DFT results

Formula; Symmetry; System; Theory; Remark; Result
(10-11) Co6Si6Ti surface; P6/mmm, hexagonal; 7.3 Å slab; PBEsol+DMFT; -; "max. long-lived d moment (PM state) 0.483 μ_B; maximum instantaneous local moment of a d shell 1.618 μ_B; quasiparticle mass renormalization 1.551"
(11-20) Al3InP2Sb2 surface; P3m1, trigonal; 8.3 Å slab; SCAN+rVV10; -; CBM depth below vacuum 3.85 eV
NiPd5Sn8; P1, triclinic; -; MACE-MPA-0 (machine-learned potential); -; incompressibility 87 GPa
CuPdPtSn; I-4m2, tetragonal; Pt-site Co, 1 out of 8; optPBE-vdW; doubtful: it includes the strain energy of another functional's geometry; energy of substitution 0.92 eV